Simulation summary

RhSr2 (Fm-3m, no. 225) by DFT (r2SCAN) → average net Bader charge per Sr atom 1.15 e, average net Bader charge per Rh atom -2.30 e
Al3Ge2Hf3Ru (P-62m, no. 189), 99Ru Mössbauer spectrum by DFT (r2SCAN) → isomeric shift of ruthenium referred to Ru metal -0.13 mm/s, eQV_zz(Ru) 0.02 mm/s
Li8S6Sb (R-3, no. 148) by DFT (r2SCAN) → electron mass m* in the basal (ab) plane 3.2 mₑ, m_e* along c 2.0 mₑ
CuIn3 (Pnma, no. 62) by DFT (r2SCAN) → volume-normalised absorption cross-section of a small spherical particle in water over 400–700 nm 5.0 μm²/μm³, volume-normalised absorption cross-section of a small spherical particle in water over 700–1350 nm 1.2 μm²/μm³
CaGaInPd2 (P4/nmm, no. 129) by DFT (r2SCAN) → calcium 3d density of states at the Fermi energy per eV per calcium atom 0.34, palladium 4d density of states at the Fermi energy per eV per palladium atom 0.25, indium 5s density of states at the Fermi energy per eV per indium atom 0.064, indium 5p density of states at the Fermi energy per eV per indium atom 0.56, gallium 4s density of states at the Fermi energy per eV per gallium atom 0.082, gallium 4p density of states at the Fermi energy per eV per gallium atom 0.53
Fr4SeTe (P4/mmm, no. 123) by r²SCAN+rVV10 → volume per atom 55.8 Å³/atom
AlInPd4Y2 (P-3m1, no. 164) by DFT (r2SCAN) → occupation n_5p per In atom 2.2, occupied In 5p band centre relative to E_F -2.88 eV, occupation n_3p per Al atom 2.1, occupied Al 3p band centre relative to E_F -2.83 eV
As2CaCo2 (I4/mmm, no. 139) by DFT (r2SCAN) → average net Bader charge per Ca atom 1.41 e, average net Bader charge per Co atom 0.00 e, average net Bader charge per As atom -0.70 e
C16H16Cl4N2O6U (P-1, no. 2) by r²SCAN+rVV10 → zz component of the N electric-field-gradient tensor in its principal axis system 1.61 ×10²¹ V/m², electric field gradient asymmetry η at the nitrogen nucleus 0.57, unsigned quadrupole coupling constant (QCC) of N 0.797 MHz, highest N NQR frequency 0.711 MHz, zz component of the U electric-field-gradient tensor in its principal axis system 75.0 ×10²¹ V/m², electric field gradient asymmetry η at the uranium nucleus 0.20
C2SU2 (C2/c, no. 15) by DFT (r2SCAN) → modulus of the U atomic spin moment with SO coupling 1.54 Bohr magnetons
ScAlGe2 (P4/mmm) by DFT (r2SCAN) → occupation n_4p per Ge atom 2.7, occupied Ge 4p band centre relative to E_F -3.80 eV
Cr2FeKO9 (P21/m, no. 11) by r²SCAN+U → volume per atom 15.1 Å³/atom
CoCs3N6O12 (Fm-3, no. 202) by r²SCAN+U → N–O nearest-neighbor distance 1.24 Å, Co–N nearest-neighbor distance 1.95 Å, Cs–O nearest-neighbor distance 3.23 Å
rutile-type Br2Ca by r²SCAN + SOC → magnitude of the valence-band spin splitting 0.00 meV, valence-band spin-splitting coefficient α 0.00 eV Å, spin-orbit-induced spin splitting in the conduction band 0.00 meV, CB spin-splitting coefficient α 0.00 eV Å
C9H9ClCuN5 (P-1, no. 2) by r²SCAN+rVV10 → energy separation between the two highest valence bands 0.01 eV
LaP2S6Tl (P21/c, no. 14) by r²SCAN+rVV10 → stiffness coefficient c11 44.1 GPa, stiffness coefficient c12 21.3 GPa, stiffness coefficient c13 16.2 GPa, stiffness coefficient c22 44.9 GPa, stiffness coefficient c23 28.3 GPa, stiffness coefficient c33 66.5 GPa